Crystal  Symmetry  Case  Method  Remark  Theoretical smallest direct gap [eV]
K2TlAsCl6  R3  +0.8% biaxial strain in the (11-20) plane  HSE06  doubtful: the cells may differ in a second way, such as a distortion that only some of them made, so their differences needn't come from the stated change  3.179